TaNb2CN2 (space group No. 187) by MACE-MPA-0 (machine-learned potential) (remark: without LO-TO splitting) -> highest optical phonon frequency at Γ 489 cm⁻¹
Ta2WCN2 (space group No. 38), uniaxially strained by +1.5% along [010] by PET-OMAD-S (machine-learned potential) -> atomic volume 11 Å3/atom
ZnGa2S2Se2 (space group Cmm2) by DFT-LDA -> mass per unit volume 4.795 g/cm³, avg. NN distance rNN 2.323 angstrom, b lattice parameter 7.506 angstrom, c-axis lattice parameter 5.353 angstrom
C15 SrIr2 by PW91 -> atomic volume 19 Å3/atom